Simulation summary

compound	space group	theory	directionally averaged hole effective mass (harmonic mean) [m_0]
cubic TiIrZnAl	F-43m	r²SCAN	0.624